compound  case  method  remark  result
amorphous In-Ga oxide (In:Ga = 3:1)  O atom (bonded to 2 In and 1 Ga; 2.93 Å from the defect) at interstitial H (charge +1; as a hydroxyl; nearest metals Ga at 2.5 Å, In at 2.7 Å, Ga at 2.9 Å, Ga at 3.2 Å and In at 3.2 Å)  HSE06 on r²SCAN geometries  such values missed their lab check; a learned potential made the glass  C_Q(¹⁷O) 5.44 MHz
non-crystalline In–Ga–Zn oxide with [In]:[Ga]:[Zn] = 1:2:1  O atom (bonded to 2 Ga and 1 Zn; to 1 Ga and 2 Zn without the defect; 2.53 Å from the defect) at interstitial H (charge -1; as H on metal; nearest metals Zn at 1.6 Å, In at 2.2 Å, Ga at 2.2 Å, Ga at 3.3 Å and Zn at 3.6 Å)  LAK on r²SCAN geometries  such values missed their lab check; a learned potential made the glass; usually not the lowest form at this charge; includes a lasting rearrangement of the glass  C_Q(¹⁷O) 4.87 MHz
amorphous InGaZnO4 of low density (5.53 g/cm³)  O atom (bonded to 3 In and 1 Zn; to 3 In without the defect; 2.91 Å from the defect) at an O vacancy (charge 0; the missing O was bonded to 1 In, 1 Ga and 1 Zn; nearest metals Zn at 2.2 Å, In at 2.2 Å, Ga at 2.6 Å, Zn at 3.2 Å and Zn at 3.3 Å)  LAK on r²SCAN geometries  such values missed their lab check; a learned potential made the glass; it may ionize in a larger cell  C_Q(¹⁷O) 2.92 MHz
non-crystalline In–Ga–Zn oxide with [In]:[Ga]:[Zn] = 2:1:2  O atom (bonded to 1 In and 2 Zn at 1.87 to 2.08 Å), defect-free, melt-quenched sample 4  HSE06 on r²SCAN geometries  such values missed their lab check; a learned potential made the glass  C_Q(¹⁷O) 4.44 MHz
amorphous In-Ga-Zn oxide (In:Ga:Zn = 1:3:2)  O atom (bonded to 1 In, 1 Ga and 1 Zn; 3.05 Å from the defect) at interstitial H (charge +1; as a hydroxyl; nearest metals Zn at 2.5 Å, In at 2.5 Å, Ga at 2.5 Å, Zn at 2.6 Å and In at 2.7 Å)  DFT-r2SCAN  such values missed their lab check; a learned potential made the glass  C_Q(¹⁷O) 5.58 MHz; ηQ 0.11
Ga2O3 in the amorphous phase  O atom (bonded to 3 Ga at 1.83 to 1.95 Å) (the higher in coupling of 2 such), defect-free, melt-quenched sample 1  DFT-r2SCAN  such values missed their lab check; a learned potential made the glass  C_Q(¹⁷O) 4.41 MHz; ηQ 0.70
non-crystalline In–Ga–Zn oxide with [In]:[Ga]:[Zn] = 4:2:3  O atom (bonded to 2 In and 1 Ga at 1.82 to 2.11 Å), defect-free, melt-quenched sample 2  HSE06 on r²SCAN geometries  such values missed their lab check; a learned potential made the glass  C_Q(¹⁷O) 4.21 MHz
amorphous In-Ga mixed oxide with a molar In-to-Ga ratio of 2:1  O atom (bonded to 2 In and 2 Ga; 3.03 Å from the defect) at an O vacancy (charge +2; the missing O was bonded to 1 In and 2 Ga; nearest metals Ga at 2.1 Å, In at 2.4 Å, Ga at 2.6 Å, In at 3.3 Å and In at 3.3 Å)  DFT-r2SCAN  such values missed their lab check; a learned potential made the glass  C_Q(¹⁷O) 2.00 MHz; ηQ 0.24
amorphous Ga-Zn mixed oxide with a molar Ga-to-Zn ratio of 1:5  O atom (bonded to 1 Ga and 3 Zn; 3.02 Å from the defect) at interstitial H (charge -1; as H on metal; nearest metals Zn at 1.6 Å, Zn at 1.7 Å, Zn at 3.2 Å, Zn at 3.2 Å and Zn at 3.2 Å)  DFT-r2SCAN  such values missed their lab check; a learned potential made the glass; usually not the lowest form at this charge; the sign means little, as η is near 1  C_Q(¹⁷O) -2.79 MHz; ηQ 0.96
amorphous In-Zn mixed oxide with a molar In-to-Zn ratio of 1:5  O atom (bonded to 4 Zn; 3.84 Å from the defect) at interstitial H (charge +1; as a hydroxyl; nearest metals Zn at 2.4 Å, Zn at 2.4 Å, Zn at 2.4 Å, Zn at 2.5 Å and Zn at 2.5 Å)  DFT-r2SCAN  such values missed their lab check; a learned potential made the glass  C_Q(¹⁷O) 2.73 MHz; ηQ 0.64
amorphous In-Ga-Zn oxide (In:Ga:Zn = 10:1:1)  O atom (bonded to 2 In and 1 Ga; to 3 In without the defect; 2.83 Å from the defect) at interstitial H (charge -1; as a hydroxyl; nearest metals In at 2.5 Å, In at 2.8 Å, In at 2.8 Å, Ga at 2.8 Å and Zn at 2.9 Å)  DFT-r2SCAN  such values missed their lab check; a learned potential made the glass; it may ionize in a larger cell; metals trap two of the electrons, and in HSE06 such forms are almost never as stable as charge +1; includes a lasting rearrangement of the glass  C_Q(¹⁷O) 4.35 MHz; ηQ 0.67
amorphous In-Ga-Zn oxide (In:Ga:Zn = 3:1:2)  O atom (neighbours In at 2.09 Å (which has 5 O), In at 2.16 Å (6 O), In at 2.19 Å (6 O); 3.59 Å from the defect) at an O vacancy (charge +2; the missing O was bonded to 2 In and 1 Ga; nearest metals Ga at 2.4 Å, In at 2.6 Å, Ga at 3.2 Å, In at 3.3 Å and Zn at 3.4 Å)  LAK on r²SCAN geometries  such values missed their lab check; a learned potential made the glass  C_Q(¹⁷O) 5.03 MHz; ηQ 0.33